With PBEsol, we obtain for FeRuGa (P2₁/m, no. 11) a DOS near E_F (about ±0.4 eV) of 0.855 states/eV per atom, a spin polarization around the Fermi energy of 12.54 %, a largest single-site spin moment (m_max) of 2.162 μ_B and an energy relative to the Amm2 ordering of -47.06 meV/atom.